Cu15 Ge1 Zn4 (space group P4/mmm) / r2SCAN meta-GGA / electrons per atom (filled shells, Ge 4p): 3.5 / band centre from the Fermi level (filled shells, Ge 4p): -4.28 eV
Zr2ZnGa9 (space group P4/mmm) / r2SCAN meta-GGA / electrons per atom (filled shells, Zr 4d): 3.3 / band centre from the Fermi level (filled shells, Zr 4d): -2.73 eV / electrons per atom (filled shells, Zn 3d): 10 / band centre from the Fermi level (filled shells, Zn 3d): -7.73 eV / electrons per atom (filled shells, Ga 4s): 1.1 / band centre from the Fermi level (filled shells, Ga 4s): -6.29 eV